First-principles data

* YAuCuIn (space group F-43m), (110) surface, 4.8 Å film: HSE06 theoretical band gap 0.00 eV
* ordered Zr0.5Ti0.5Te2 (space group P2/m, #10), Sc_Zr, on 1 of 4 sublattice sites: HSE06 density of states within about 0.4 eV of the Fermi level 0.172 states/eV per atom